Simulation summary

## SrF2(111), reaction Sr(CF3COO)* + F* + CF3COOH(g) → Sr(CF3COO)2* + HF(g) at a top Sr atom (originally bonded to 7 F), 1.29 nm² cell
r2SCAN+rVV10 results
remark: not checked against measurements
reaction energy of the ligand's uptake: -0.18 eV

## a-InGaZnO$_{4}$ (cooling rate 270 K/ps), hydroxyl's O at interstitial H (charge +1)
r2SCAN with a full core hole results
remark: such values missed their lab check; a learned potential made the glass; some sites include a lasting rearrangement of the glass
shift of the centroid of the O K-edge absorption (relative to the same atom without the defect, mean over 36 sites): 0.90 eV
shift of the centroid of the O K-edge absorption (relative to the same atom without the defect, lowest of 36 sites): 0.32 eV
shift of the centroid of the O K-edge absorption (relative to the same atom without the defect, highest of 36 sites): 1.53 eV
scatter (1σ) of the shift of the centroid of the O K-edge absorption (over 36 sites): 0.28 eV
shift of the centroid of the O K-edge absorption (relative to the same atom without the defect, mean over the 7 sites where it's bonded to 2 In and 1 Zn): 0.87 eV
shift of the centroid of the O K-edge absorption (relative to the same atom without the defect, mean over the 4 sites where it's bonded to 1 In and 1 Ga): 1.09 eV

## monoclinic HfO$_{2}$ (space group P2$_{1}$/c), Cu$_{i}$-Ba$_{Hf}$ pair, charge +1, spin 1, about C1 symmetry, nucleus: O with 1 Cu at 1.93 Å and 3 Hf at 2.11 to 2.22 Å, 1.93 Å from the atom with the most spin
DD-PBE0 on HSE06 geometries results
isotropic ¹⁷O hyperfine coupling a: -19.5 MHz
axial ¹⁷O hyperfine coupling b (A∥ = a + 2b): -8.48 MHz
quadrupole coupling eQVzz/h of ¹⁷O: -3.30 MHz
net spin on the atom (in its Voronoi cell): 0.094 electrons

## conversion of SiF(OH)$_{2}$(CH$_{3}$) and S(O)$_{2}$(OH)(OOH) to SiF(OH)$_{2}$(OCH$_{3}$) and H$_{2}$SO$_{4}$ in an aqueous medium, un-ionized molecules at 1 M in pure water, without explicit solvation
DLPNO-CCSD(T)/CBS//B3LYP-D4 plus ωB97M-V/SMD solvation results
remark: checked against only a few measurements
Gibbs energy of reaction at 25 °C: -351.3 kJ/mol

## diffusion of the interstitial H along the (103)[010] symmetric tilt grain boundary in C11b MoSi2
r2SCAN results
remark: not checked against measurements
segregation energy from the same defect in bulk MoSi2 (negative if bound): 0.05 eV

## O$_{4}$SiZr (space group I4$_{1}$/amd), La$_{Zr}$-La$_{Zr}$ pair, charge -1, spin 1/2, about Cs symmetry, nucleus: La with 8 O at 2.27 to 2.49 Å, part of the defect, 2.39 Å from the atom with the most spin
DD-PBE0 on HSE06 geometries results
net spin on the atom (in its Voronoi cell): 0.006 electrons

## amorphous In-Zn-O with In:Zn = 2:1, O atom (bonded to 3 In and 1 Zn; 2.82 Å from the defect) at an O vacancy holding two H (charge 0; as two H on metals; the missing O was bonded to 4 In; nearest metals In at 1.7 Å, In at 2.4 Å, In at 2.4 Å, In at 2.8 Å and Zn at 3.7 Å)
HSE06 on r2SCAN geometries results
remark: such values missed their lab check; a learned potential made the glass; includes a lasting rearrangement of the glass; the sign means little, as η is near 1
quadrupole coupling C_Q of ¹⁷O: 2.28 MHz

## cubic AsB, V$_{B}$-Si$_{B}$ pair, most stable geometry for each charge state
DD-r2SCAN results
remark: not checked against measurements
relaxation volume (charge -1, Fermi level at the valence band top): 11.1 Å³
relaxation volume (charge -1, Fermi level at the conduction band bottom): 12.2 Å³
slope of the formation energy with tensile biaxial strain in the (001) plane (charge -1, Fermi level at the valence band top, minimum over orientations): -170 meV/%
slope of the formation energy with tensile biaxial strain in the (001) plane (charge -1, Fermi level at the valence band top, maximum over orientations): -124 meV/%
slope of the formation energy with tensile strain under uniaxial stress along [110] (charge -1, Fermi level at the valence band top, minimum over orientations): -117 meV/%
slope of the formation energy with tensile strain under uniaxial stress along [110] (charge -1, Fermi level at the valence band top, maximum over orientations): -4 meV/%

## a shorted capacitor of polar (Pca21) Hf0.5Zr0.5O2 (001) between O-ended RuO2(100) electrodes, 8 cation planes thick, ordered alloy, rutile RuO2 strained to fit the film, abrupt single-domain model, polarization counted from cubic fluorite, with 1/2 H added for each outermost cation at its top interface, polarized away from the top interface, at the interface that the polarization points toward
r2SCAN+rVV10 results
remark: not checked against measurements; the film reconstructed here
areal density of contacts from the film's Zr to the electrode's O: 6.3 per nm²
shortest length of contacts from the film's Zr to the electrode's O: 2.03 Å
mean length of contacts from the film's Zr to the electrode's O: 2.18 Å
areal density of contacts from the film's Hf to the electrode's Ru: 7.6 per nm²
shortest length of contacts from the film's Hf to the electrode's Ru: 2.67 Å
mean length of contacts from the film's Hf to the electrode's Ru: 3.32 Å

## 4H-SiC (space group P63mc), Ti on Si's site next to interstitial F, 4H polytype, charge +1, nearly C3v symmetry
PBEsol at r2SCAN's lattice results
bond length F-C (at the defect): 1.440 Å

## beta-Ga$_{2}$O$_{3}$ (space group C2/m), In$_{Ga}$-Ge$_{Ga}$ pair, charge +1, on the Ga site with 4 O at 1.84 to 1.87 Å and the Ga site with 6 O at 1.94 to 2.07 Å, atom: Ge with 4 O at 1.76 to 1.78 Å, part of the defect
PBEsol ΔSCF on r2SCAN geometries results
remark: such values missed their lab check
core-level Ge 2p binding-energy shift (relative to Ge on Ga's site at charge +1): -0.02 eV

## Al2Sc (space group Fd-3m), free-standing 0.62 nm thick (110) film, 5 atomic layers, both faces Al-terminated
PBEsol on rescaled r2SCAN geometries results
remark: not checked against measurements
excess energy over the bulk crystal (0 K, surplus atoms referred to Al metal): 0.521 eV/atom
excess energy per nominal surface area (0 K, surplus atoms referred to Al metal): 1.46 J/m²

## SiO$_{2}$/Si(001) interface with a nearby oxygen vacancy, 1.1 angstroms inside the SiO$_{2}$ (amorphous) from interface 1
HSE06 results
remark: one site in one model; shallow levels aren't counted
stable charge across the gap of Si: 0.00 e

## a single Ta adatom at an A step (with a square microfacet) of Os(0001)
transition-state theory on RPBE with r2SCAN+rVV10's prefactor results
remark: the same calculation in r2SCAN+rVV10 missed its lab check on barriers
rate per path of descending the step by a hop (25 °C): 1e-07 s⁻¹
rate per path of descending the step by a hop (100 °C): 0.00083 s⁻¹
rate per path of descending the step by a hop (250 °C): 23 s⁻¹
rate per path of descending the step by a hop (400 °C): 6600 s⁻¹

## decomposition of SiClCH3* into SiCH3* and Cl* over Ni/Si-terminated NiSi(010) (lattice constants ordered b < a < c)
RPBE//rev-vdW-DF2 results
remark: the surface itself rearranges; the barrier may be too low, as DFT didn't follow the whole path
activation barrier from the adsorbed reactant: 0.45 eV

## the aqueous equilibrium [Zr(OH)4(H2O)2] + C3H7NO2 ⇌ [Zr(C3H7NO2)(OH)4(H2O)] + H2O, ligand, in any protonation state: β-alaninate
r2SCAN-D4/SMD//B3LYP-D4 with no outer waters results
remark: not checked against measurements, and ωB97M-V/SMD's mean absolute error on binding constants is 9.3 log units
log10 of the equilibrium constant at 25 °C: 3.5

## amorphous Ga-Zn-O with Ga:Zn = 5:1, Ga atom (bonded to 4 O; 3.84 Å from the defect) at an O vacancy (charge +2; the missing O was bonded to 2 Ga and 1 Zn; nearest metals Ga at 2.0 Å, Ga at 2.1 Å, Zn at 2.5 Å, Ga at 3.6 Å and Zn at 3.7 Å)
r2SCAN results
remark: such values missed their lab check; a learned potential made the glass
quadrupole coupling C_Q of ⁷¹Ga: -20.6 MHz
field-gradient asymmetry η: 0.35

## α-quartz SiO$_{2}$(10-10) with 7.6 vicinal silanol groups per nm², reaction O-H* + WF6 → O-WF5* + HF (first ligand exchange), A = 1.31 nm² per surface cell
transition-state theory on ωB97M-V//r2SCAN+rVV10 results
remark: r2SCAN+rVV10 missed its lab check on barriers
log10 of the rate of crossing the barrier in s⁻¹ (from the gas at 1 Torr, per free site, 100 °C): -3.2
log10 of the rate of crossing the barrier in s⁻¹ (from the gas at 1 Torr, per free site, 200 °C): -2.4
log10 of the rate of crossing the barrier in s⁻¹ (from the gas at 1 Torr, per free site, 300 °C): -1.9
log10 of the rate of crossing the barrier in s⁻¹ (from the gas at 1 Torr, per free site, 400 °C): -1.6
log10 of the rate constant of crossing the barrier in s⁻¹ (from the adsorbed state, 100 °C): 3.6
log10 of the rate constant of crossing the barrier in s⁻¹ (from the adsorbed state, 200 °C): 5.1

## amorphous In-Ga-O with In:Ga = 1:5, O atom (bonded to 4 Ga; 3.15 Å from the defect) at an O vacancy (charge +2; the missing O was bonded to 3 Ga; nearest metals Ga at 1.8 Å, Ga at 2.0 Å, Ga at 2.3 Å, Ga at 2.5 Å and Ga at 3.2 Å)
r2SCAN results
remark: not checked against measurements; a learned potential made the glass; includes a lasting rearrangement of the glass; without the cell's charged background, about 0.2 eV higher per unit of positive charge; with the core hole its sign may differ
initial-state O 1s binding-energy shift (relative to its element's mean in the defect-free film): 0.73 eV
initial-state O 1s binding-energy shift (relative to the same atom without the defect): -0.16 eV

## SiO2 on Si0.75Ge0.25(001) strained to Si, Si dangling bond (backed by two Si and one Ge, a model of the Pb1 centre) with added O near the interface, 1.0 Å into the Si0.75Ge0.25 from interface 1
r2SCAN results
remark: one site in one model; a lower structure may be missing; the passivant also bonds to other atoms; its rebonding leaves an atom further out short of a bond; its depth differs with its charge; the same calculation in HSE06 missed its lab check
transition level above valence band of Si0.75Ge0.25 (0/-1): 0.45 eV

## oxidation of the Si–Si bond in the silicon cluster model SiF$_{3}$–SiH(SiH$_{3}$)$_{2}$ by aqueous peracetic acid, microsolvated by 3 additional H2O, c(etchant) = 1 mol/L, oxidation in multiple steps
ωB97M-V/C-PCM//B3LYP-D4 results
remark: this method missed its lab check; the change with temperature is unreliable
log10 of the Eyring rate per bond in s⁻¹ (80 °C, 1 mol/L of etchant): 1.9

## wurtzite ZnO (space group P63mc), Cu on Zn's site next to Sn on Zn's site, in its lowest form at each charge
HSE06 results
remark: not checked against measurements
lowest principal value of the elastic dipole (positive if it expands the crystal) (charge +1, Fermi level at the valence band top): 6.5 eV
middle principal value of the elastic dipole (positive if it expands the crystal) (charge +1, Fermi level at the valence band top): 13.0 eV
highest principal value of the elastic dipole (positive if it expands the crystal) (charge +1, Fermi level at the valence band top): 14.8 eV

## CH$_{2}$CHCH$_{2}$* dissociating to CH$_{2}$CHCH* + H* on Al/Cu-terminated θ-CuAl$_{2}$(101)
rev-vdW-DF2 results
C-H distance in the transition state (breaking bond): 1.54 Å
magnitude of the transition state's imaginary frequency (rigid slab): 1064 cm-1
net Bader charge on the adsorbate in the transition state: -1.34 e
zero-point correction to the forward barrier: -0.19 eV

## loss of one H atom from adsorbed CHCC to the Co/Si-terminated CoSi$_{2}$(110) surface, leaving CCC* and H*
RPBE//rev-vdW-DF2 results
activation barrier from the adsorbed reactant: 1.53 eV

## amorphous Ga-Zn oxide (Ga:Zn = 2:1), O atom (bonded to 2 Ga and 1 Zn; 2.64 Å from the defect) at an O vacancy holding two H (charge 0; as two H on metals; the missing O was bonded to 3 Ga; nearest metals Ga at 1.8 Å, Ga at 2.1 Å, Ga at 2.2 Å, Zn at 3.4 Å and Ga at 3.5 Å)
LAK on r2SCAN geometries results
remark: such values missed their lab check; a learned potential made the glass
quadrupole coupling C_Q of ¹⁷O: -4.96 MHz

## amorphous Ga-Zn oxide (Ga:Zn = 1:1), 13 non-hydroxyl O atoms (those within 4 Å of the defect) at interstitial H (charge -1; as a hydroxyl; nearest metals Zn at 2.2 Å, Zn at 2.4 Å, Ga at 2.5 Å, Ga at 3.0 Å and Ga at 3.0 Å)
r2SCAN results
remark: not checked against measurements; a learned potential made the glass; metals trap two of the electrons; includes a lasting rearrangement of the glass; without the cell's charged background, about 0.2 eV higher per unit of positive charge
mean initial-state O 1s binding-energy shift (relative to the same atoms without the defect): 0.21 eV

## monoclinic ZrO2 (space group P21/c), Al on Zr's site next to Cl on O's site, charge -1, spin 1/2, on the O site with 3 Zr at a mean 2.09 Å, about C1 symmetry, nucleus: Zr with 7 O at 2.03 to 2.33 Å, 3.96 Å from the atom with the most spin
HSE06 results
remark: not checked against measurements
quadrupole coupling eQVzz/h of ⁹¹Zr: -32.0 MHz
field-gradient asymmetry η: 0.32

## Si/Ce co-doped tetragonal ZrO$_{2}$ (P42/nmc) with 6.25% Si and 6.25% Ce on the cation sites, zero pressure, one Zr$_{28}$Si$_{2}$Ce$_{2}$O$_{64}$ SQS
r2SCAN+rVV10 results
remark: this method missed its lab check
energy relative to the polar Pca21 phase: -97.7 meV per formula unit

## initially bare Si(100), with buckled dimers (p(2×2)), then modified (added Br: 1.7 per nm²), recoil ejection of SiBr from the surface, kick along the outward normal to the group SiBr as a whole, which has 3 Si-Si bonds to the surface and whose Si lies 2.08 Å below the highest atom, 1.18 nm² cell at 0 K, one trajectory after a recoil of 16.93 eV
r2SCAN molecular dynamics results
gain in potential energy (at 9.5 fs): 0.91 eV
gain in potential energy (at 19.47 fs): 2.67 eV
gain in potential energy (at 29.74 fs): 4.20 eV
gain in potential energy (at 40.39 fs): 5.18 eV
gain in potential energy (at 53.41 fs): 6.24 eV
gain in potential energy (at 65.24 fs): 7.19 eV

## a shorted capacitor of polar (Pca21) ZrO2 (001) between Mo(110) electrodes, 8 cation planes thick, bcc Mo strained to fit the film, abrupt single-domain model, polarization counted from cubic fluorite, with 1/2 O removed for each outermost cation at its top interface, polarized toward the top interface
LDA on r2SCAN+rVV10 geometries results
remark: not checked against measurements
shift of the top interface's electron barrier from the stoichiometric interface's: -0.29 eV

## V_O near the a-HfO$_{2}$/1L-MoS$_{2}$ interface, at a depth of 6.1 Å in amorphous HfO$_{2}$ from interface 2, 3-fold coordinated by Hf
HSE06+D3(BJ) results
remark: one site in one model; one charge is only metastable; this method missed its lab check
transition level above valence band of monolayer MoS2 (+1/0): 3.07 eV
transition level below conduction band of monolayer MoS2 (+1/0): -0.95 eV
transition level above valence band of amorphous HfO2 (+1/0): 3.94 eV
transition level below conduction band of amorphous HfO2 (+1/0): 1.61 eV

## NiSi2 (space group Fm-3m), fluorite-type structure, in tension along [111], other stresses relaxed
r2SCAN results
remark: past the first instability in r2SCAN
shortest Si-Si distance (among the unstrained crystal's neighbours, at the highest stress): 2.43 Å
longest Si-Si distance (among the unstrained crystal's neighbours, at the highest stress): 3.43 Å
shortest Ni-Si distance (among the unstrained crystal's neighbours, at the highest stress): 2.47 Å
longest Ni-Si distance (among the unstrained crystal's neighbours, at the highest stress): 2.67 Å